DFT results

| Compound | Symmetry | Functional | Magnetic moment per atom [Bohr magnetons per atom] |
|---|---|---|---|
| Ga | P6/mmm, no. 191 | DFT (r2SCAN) | 0.00 |